[PW91] TaNbC2 in P-6m2, (11-20) surface, 9.1 Å film: work function = 3.95 eV
[DFT (r2SCAN)] AgCu(11-20) surface in P3m1, No. 156, 4.1 Å thick film (remark: doubtful): work function = 4.29 eV
[DFT (PBE)] ordered BiSbSe0.5S0.5Te2, neutral tellurium-site vacancy (V_Te) (site 2 of 4) in a sheet, 20-site supercell (remark: doubtful): work function = 4.95 eV
[DFT (r2SCAN)] YCI, substitutional nitrogen impurity at the carbon site (N_C) in a sheet, 12.5% N-doped (remark: doubtful): work function = 4.41 eV